MoReS4, 2D form; DFT (PBE); workfunction 4.5 eV